Simulation summary

At the r²SCAN level, an O atom (bonded to 1 Ga and 2 Zn; 2.98 Å from the defect) (the higher in shift of 2 such) at an O vacancy with one H 4.0 Å away (charge -1; as H on metal; the missing O was bonded to 1 Ga and 2 Zn; the metals nearest to the vacant site are Zn at 1.4 Å, Zn at 1.7 Å, Ga at 2.1 Å, Ga at 3.1 Å and Zn at 3.2 Å) in amorphous gallium-zinc oxide (1:2 Ga:Zn) (remark: not checked against measurements; a learned potential made the glass; metals trap two of the electrons, and in HSE06 such forms are almost never as stable as charge +1; without the cell's charged background, about 0.2 eV higher per unit of positive charge; with the core hole its sign may differ) shows an initial-state ΔBE(O 1s) vs. the O mean in the defect-free film of 0.14 eV and an O 1s BE shift (initial state only, same atom, defective minus pristine) of 0.17 eV.
At the r²SCAN level, an O atom (bonded to 1 In, 1 Ga and 1 Zn; 3.28 Å from the defect) at an O vacancy (charge +2; the missing O was bonded to 2 Ga and 2 Zn; nearest metals Ga at 1.7 Å, Zn at 2.1 Å, Ga at 2.5 Å, Zn at 2.7 Å and Ga at 3.1 Å) in a-InGaZnO4 at a low density of 4.75 g/cm³ (remark: not checked against measurements; a learned potential made the glass; includes a lasting rearrangement of the glass; without the cell's charged background, about 0.2 eV higher per unit of positive charge; with the core hole its sign may differ) shows an initial-state ΔBE(O 1s) vs. the O mean in the defect-free film of 0.26 eV and an O 1s BE shift (initial state only, same atom, defective minus pristine) of 0.14 eV.
At the r²SCAN level, an O atom (bonded to 2 Ga; to 2 Ga and 1 Zn without the defect; 2.51 Å from the defect) at an O vacancy (charge +2; the missing O was bonded to 2 Ga and 1 Zn; nearest metals Ga at 1.8 Å, Zn at 1.9 Å, Ga at 2.7 Å, In at 3.1 Å and Zn at 3.1 Å) in a-In–Ga–Zn–O with cation ratio In:Ga:Zn = 1:3:6 (remark: not checked against measurements; a learned potential made the glass; without the cell's charged background, about 0.2 eV higher per unit of positive charge; with the core hole its sign may differ) shows an initial-state ΔBE(O 1s) vs. the O mean in the defect-free film of -0.13 eV and an O 1s BE shift (initial state only, same atom, defective minus pristine) of -0.36 eV.
According to r²SCAN, an O atom (bonded to 1 In, 1 Ga and 1 Zn; 3.66 Å from the defect) at interstitial H (charge +1; as a hydroxyl; nearest metals Zn at 2.4 Å, Zn at 2.4 Å, In at 2.5 Å, In at 2.6 Å and Ga at 2.7 Å) in a-In–Ga–Zn–O with cation ratio In:Ga:Zn = 2:1:2 (remark: not checked against measurements; a learned potential made the glass; without the cell's charged background, about 0.2 eV higher per unit of positive charge; with the core hole its sign may differ) has an initial-state ΔBE(O 1s) vs. the O mean in the defect-free film of 0.01 eV and an O 1s BE shift (initial state only, same atom, defective minus pristine) of 0.11 eV.
At the r²SCAN level, an O vacancy holding two H (charge 0) in a-In–Ga–Zn–O with cation ratio In:Ga:Zn = 4:2:3 (remark: not checked against measurements; a learned potential made the glass; with the core hole its sign may differ) shows a mean of 6 per-site averages of the initial-state O 1s XPS binding energy shift for oxygen within 4 Å of the defect, with respect to the same atoms in its absence of 0.00 eV, an initial-state O 1s binding energy shift (averaged over O atoms within 4 Å of the defect, relative to the same atoms in the defect-free structure, minimum of 6 sites) of -0.15 eV, an initial-state ΔE_B(O 1s) (mean for the defect's O neighbors within 4 Å, referenced to the same atoms in the defect-free cell, highest of 6 sites) of 0.08 eV and a 1σ spread over 6 sites of the initial-state O 1s core-level shift, site-averaged over O atoms within 4 Å of the defect, relative to those atoms without the defect of 0.09 eV.
At the r²SCAN level, an O atom (bonded to 3 Ga; 3.72 Å from the defect) at interstitial H (charge +1; as a hydroxyl; nearest metals Ga at 2.4 Å, Ga at 2.6 Å, In at 2.7 Å, Ga at 2.8 Å and Ga at 3.0 Å) in amorphous In-Ga-Zn oxide (In:Ga:Zn = 2:3:1) (remark: not checked against measurements; a learned potential made the glass; without the cell's charged background, about 0.2 eV higher per unit of positive charge; with the core hole its sign may differ) shows an initial-state ΔBE(O 1s) vs. the O mean in the defect-free film of 0.24 eV and an O 1s BE shift (initial state only, same atom, defective minus pristine) of 0.07 eV.
According to r²SCAN, an O atom (bonded to 3 Ga; 3.53 Å from the defect) at interstitial H (charge -1; as a hydroxyl; nearest metals Ga at 2.4 Å, Ga at 2.6 Å, Zn at 2.7 Å, Ga at 3.0 Å and Ga at 3.2 Å) in amorphous gallium-zinc oxide (5:1 Ga:Zn) (remark: not checked against measurements; a learned potential made the glass; metals trap two of the electrons; includes a lasting rearrangement of the glass; without the cell's charged background, about 0.2 eV higher per unit of positive charge; with the core hole its sign may differ) has an initial-state ΔBE(O 1s) vs. the O mean in the defect-free film of -0.32 eV and an O 1s BE shift (initial state only, same atom, defective minus pristine) of -0.51 eV.
At the r²SCAN level, an O atom (bonded to 3 Ga; 4.00 Å from the defect) at an O vacancy holding one H (charge +1; as H on metal; the missing O was bonded to 3 Ga; nearest metals Ga at 1.8 Å, Ga at 1.9 Å, Ga at 2.8 Å, Ga at 3.5 Å and Ga at 3.7 Å) in amorphous gallium-zinc oxide (2:1 Ga:Zn) (remark: not checked against measurements; a learned potential made the glass; includes a lasting rearrangement of the glass; without the cell's charged background, about 0.2 eV higher per unit of positive charge; with the core hole its sign may differ) shows an initial-state ΔBE(O 1s) vs. the O mean in the defect-free film of 0.46 eV and an O 1s BE shift (initial state only, same atom, defective minus pristine) of -0.17 eV.
According to r²SCAN, an O atom (bonded to 1 In, 1 Ga and 1 Zn; 3.31 Å from the defect) at an O vacancy (charge 0; the missing O was bonded to 1 In, 1 Ga and 2 Zn; nearest metals In at 1.5 Å, Zn at 1.8 Å, Ga at 2.0 Å, Zn at 2.5 Å and Ga at 3.6 Å) in a-In–Ga–Zn–O with cation ratio In:Ga:Zn = 1:3:2 (remark: not checked against measurements; a learned potential made the glass; with the core hole its sign may differ) has an initial-state ΔBE(O 1s) vs. the O mean in the defect-free film of -0.44 eV and an O 1s BE shift (initial state only, same atom, defective minus pristine) of 0.05 eV.
At the r²SCAN level, an O atom (bonded to 1 In and 3 Ga; 3.38 Å from the defect) at an O vacancy (charge +2; the missing O was bonded to 2 In and 2 Ga; nearest metals In at 2.0 Å, Ga at 2.3 Å, Ga at 2.4 Å, In at 2.5 Å and In at 3.5 Å) in amorphous indium-gallium oxide (1:2 In:Ga) (remark: not checked against measurements; a learned potential made the glass; without the cell's charged background, about 0.2 eV higher per unit of positive charge; with the core hole its sign may differ) shows an initial-state ΔBE(O 1s) vs. the O mean in the defect-free film of -0.16 eV and an O 1s BE shift (initial state only, same atom, defective minus pristine) of -0.22 eV.
At the r²SCAN level, an O atom (of a hydroxyl; neighbours Ga at 1.89 Å (which has 4 O), Ga at 1.99 Å (5 O); H at 0.980 Å; 0.98 Å from the defect) at interstitial H (charge -1; as a hydroxyl; nearest metals Ga at 2.4 Å, Ga at 2.4 Å, In at 2.8 Å, Ga at 2.9 Å and Ga at 3.0 Å) in a-In–Ga–Zn–O with cation ratio In:Ga:Zn = 1:2:1 (remark: not checked against measurements; a learned potential made the glass; it may ionize in a larger cell; metals trap two of the electrons, and in HSE06 such forms are almost never as stable as charge +1; includes a lasting rearrangement of the glass; without the cell's charged background, about 0.2 eV higher per unit of positive charge; with the core hole its sign may differ) shows an initial-state ΔBE(O 1s) vs. the O mean in the defect-free film of 1.32 eV and an O 1s BE shift (initial state only, same atom, defective minus pristine) of 1.39 eV.
At the r²SCAN level, an O atom (neighbours Ga at 1.84 Å (which has 4 O), Zn at 1.87 Å (4 O), In at 2.12 Å (5 O); 3.0 Å from the defect) at interstitial H (charge -1; as H on metal; nearest metals In at 1.8 Å, In at 2.8 Å, Zn at 2.9 Å, Ga at 3.2 Å and In at 3.2 Å) in a-In–Ga–Zn–O with cation ratio In:Ga:Zn = 10:1:1 (remark: not checked against measurements; a learned potential made the glass; usually not the lowest form at this charge; includes a lasting rearrangement of the glass; without the cell's charged background, about 0.2 eV higher per unit of positive charge; with the core hole its sign may differ) shows an initial-state ΔBE(O 1s) vs. the O mean in the defect-free film of -0.23 eV and an O 1s BE shift (initial state only, same atom, defective minus pristine) of -0.68 eV.
At the r²SCAN level, an O atom (bonded to 1 In, 1 Ga and 1 Zn; 2.78 Å from the defect) at an O vacancy holding one H (charge -1; as H on metal; the missing O was bonded to 1 In and 2 Ga; nearest metals In at 1.8 Å, Ga at 1.8 Å, Ga at 2.4 Å, Ga at 3.2 Å and Ga at 3.3 Å) in a-In–Ga–Zn–O with cation ratio In:Ga:Zn = 1:4:1 (remark: not checked against measurements; a learned potential made the glass; metals trap two of the electrons, and in HSE06 such forms are almost never as stable as charge +1; without the cell's charged background, about 0.2 eV higher per unit of positive charge; with the core hole its sign may differ) shows an initial-state ΔBE(O 1s) vs. the O mean in the defect-free film of -0.51 eV and an O 1s BE shift (initial state only, same atom, defective minus pristine) of 0.03 eV.
According to r²SCAN, an O atom (neighbours Zn at 1.86 Å (which has 4 O), Zn at 1.90 Å (4 O), In at 2.09 Å (6 O); 2.34 Å from the defect) at interstitial H (charge -1; as H on metal; nearest metals In at 1.9 Å, In at 2.0 Å, Zn at 2.5 Å, Zn at 2.8 Å and In at 3.0 Å) in amorphous In-Zn oxide (In:Zn = 2:1) (remark: not checked against measurements; a learned potential made the glass; usually not the lowest form at this charge; without the cell's charged background, about 0.2 eV higher per unit of positive charge; with the core hole its sign may differ) has an initial-state ΔBE(O 1s) vs. the O mean in the defect-free film of -0.72 eV and an O 1s BE shift (initial state only, same atom, defective minus pristine) of -0.57 eV.
At the r²SCAN level, an O atom (bonded to 3 Ga; 3.43 Å from the defect) at interstitial H (charge -1; as H on metal; nearest metals Ga at 1.5 Å, Ga at 2.5 Å, Ga at 2.8 Å, Ga at 3.2 Å and Ga at 3.4 Å) in amorphous Ga2O3 (remark: not checked against measurements; a learned potential made the glass; usually not the lowest form at this charge; without the cell's charged background, about 0.2 eV higher per unit of positive charge; with the core hole its sign may differ) shows an initial-state ΔBE(O 1s) vs. the O mean in the defect-free film of 0.02 eV and an O 1s BE shift (initial state only, same atom, defective minus pristine) of -0.01 eV.
At the r²SCAN level, an O atom (bonded to 3 Ga; 2.38 Å from the defect) at an O vacancy holding two H (charge 0; as two H on metals; the missing O was bonded to 3 Ga; nearest metals Ga at 1.9 Å, Ga at 1.9 Å, Ga at 2.1 Å, Ga at 3.1 Å and Ga at 3.6 Å) in amorphous indium-gallium oxide (1:5 In:Ga) (remark: not checked against measurements; a learned potential made the glass; with the core hole its sign may differ) shows an initial-state ΔBE(O 1s) vs. the O mean in the defect-free film of 0.21 eV and an O 1s BE shift (initial state only, same atom, defective minus pristine) of -0.01 eV.
At the r²SCAN level, an O atom (bonded to 2 In, 1 Ga and 1 Zn; 2.95 Å from the defect) at interstitial H (charge +1; as a hydroxyl; nearest metals Zn at 2.3 Å, Ga at 2.5 Å, Ga at 2.6 Å, In at 2.6 Å and In at 2.9 Å) in a-In–Ga–Zn–O with cation ratio In:Ga:Zn = 2:1:3 (remark: not checked against measurements; a learned potential made the glass; without the cell's charged background, about 0.2 eV higher per unit of positive charge; with the core hole its sign may differ) shows an initial-state ΔBE(O 1s) vs. the O mean in the defect-free film of -0.08 eV and an O 1s BE shift (initial state only, same atom, defective minus pristine) of 0.16 eV.
At the r²SCAN level, an O atom (bonded to 3 In and 1 Zn; 2.36 Å from the defect) at an O vacancy with two H 4.3 Å away (charge 0; as two H on metals; the missing O was bonded to 4 In; the metals nearest to the vacant site are In at 2.2 Å, In at 2.7 Å, In at 2.7 Å, In at 2.9 Å and Zn at 3.0 Å) in amorphous indium-zinc oxide (1:2 In:Zn) (remark: not checked against measurements; a learned potential made the glass; includes a lasting rearrangement of the glass; with the core hole its sign may differ) shows an initial-state ΔBE(O 1s) vs. the O mean in the defect-free film of 0.24 eV and an O 1s BE shift (initial state only, same atom, defective minus pristine) of 0.44 eV.
At the r²SCAN level, an O atom (bonded to 2 Ga and 1 Zn; 3.22 Å from the defect) at an O vacancy holding two H (charge 0; as two H on metals; the missing O was bonded to 2 Ga and 1 Zn; nearest metals Ga at 1.8 Å, Zn at 2.0 Å, Zn at 3.0 Å, Zn at 3.1 Å and Ga at 3.2 Å) in amorphous gallium-zinc oxide (1:1 Ga:Zn) (remark: not checked against measurements; a learned potential made the glass; includes a lasting rearrangement of the glass; with the core hole its sign may differ) shows an initial-state ΔBE(O 1s) vs. the O mean in the defect-free film of 0.17 eV and an O 1s BE shift (initial state only, same atom, defective minus pristine) of 0.06 eV.
According to r²SCAN, an O atom (bonded to 3 In and 1 Zn; 2.69 Å from the defect) at interstitial H (charge +1; as a hydroxyl; nearest metals In at 2.6 Å, In at 2.6 Å, Ga at 2.6 Å, Ga at 2.7 Å and In at 3.0 Å) in a-In–Ga–Zn–O with cation ratio In:Ga:Zn = 3:2:1 (remark: not checked against measurements; a learned potential made the glass; without the cell's charged background, about 0.2 eV higher per unit of positive charge; with the core hole its sign may differ) has an initial-state ΔBE(O 1s) vs. the O mean in the defect-free film of -0.36 eV and an O 1s BE shift (initial state only, same atom, defective minus pristine) of 0.06 eV.
According to r²SCAN, an O atom (bonded to 3 In and 1 Ga; 3.61 Å from the defect) at interstitial H (charge +1; as a hydroxyl; nearest metals In at 2.5 Å, In at 2.6 Å, In at 2.8 Å, Ga at 2.8 Å and In at 3.1 Å) in amorphous In-Ga oxide (In:Ga = 2:1) (remark: not checked against measurements; a learned potential made the glass; without the cell's charged background, about 0.2 eV higher per unit of positive charge; with the core hole its sign may differ) has an initial-state ΔBE(O 1s) vs. the O mean in the defect-free film of 0.13 eV and an O 1s BE shift (initial state only, same atom, defective minus pristine) of 0.24 eV.
At the r²SCAN level, an O atom (bonded to 2 In and 1 Ga; 2.99 Å from the defect) at an O vacancy holding one H (charge -1; as H on metal; the missing O was bonded to 4 In; nearest metals In at 1.8 Å, In at 1.9 Å, In at 2.1 Å, In at 2.8 Å and Ga at 3.7 Å) in a-In–Ga–Zn–O with cation ratio In:Ga:Zn = 5:1:3 (remark: not checked against measurements; a learned potential made the glass; it may ionize in a larger cell; metals trap two of the electrons, and in HSE06 such forms are almost never as stable as charge +1; without the cell's charged background, about 0.2 eV higher per unit of positive charge; with the core hole its sign may differ) shows an initial-state ΔBE(O 1s) vs. the O mean in the defect-free film of -0.53 eV and an O 1s BE shift (initial state only, same atom, defective minus pristine) of -0.08 eV.
At the r²SCAN level, an O atom (bonded to 1 In and 2 Ga; 3.08 Å from the defect) at interstitial H (charge -1; as H on metal; nearest metals In at 1.9 Å, In at 2.0 Å, Ga at 2.7 Å, In at 3.2 Å and In at 3.2 Å) in amorphous indium-gallium oxide (3:1 In:Ga) (remark: not checked against measurements; a learned potential made the glass; usually not the lowest form at this charge; includes a lasting rearrangement of the glass; without the cell's charged background, about 0.2 eV higher per unit of positive charge; with the core hole its sign may differ) shows an initial-state ΔBE(O 1s) vs. the O mean in the defect-free film of 0.33 eV and an O 1s BE shift (initial state only, same atom, defective minus pristine) of 0.03 eV.
According to r²SCAN, an O atom (bonded to 2 In and 1 Ga; 3.60 Å from the defect) at an O vacancy with one H 2.1 Å away (charge -1; as H on metal; the missing O was bonded to 2 In and 1 Ga; the metals nearest to the vacant site are Ga at 1.5 Å, In at 1.7 Å, In at 2.3 Å, Ga at 3.8 Å and In at 3.9 Å) in a-In–Ga–Zn–O with cation ratio In:Ga:Zn = 2:1:1 (remark: not checked against measurements; a learned potential made the glass; metals trap two of the electrons, and in HSE06 such forms are almost never as stable as charge +1; without the cell's charged background, about 0.2 eV higher per unit of positive charge; with the core hole its sign may differ) has an initial-state ΔBE(O 1s) vs. the O mean in the defect-free film of 0.11 eV and an O 1s BE shift (initial state only, same atom, defective minus pristine) of 0.02 eV.